Ti (P63/mmc), Si substituting for Ti at the unstable stacking fault for 1/3[-12-10] slip on (10-10); DFT (r2SCAN) (remark: this method probably overstates the magnetism); magnetic moment of Si (on the site nearest the fault plane): 0.01 μB; magnetic moment of Si (far from the fault): 0.00 μB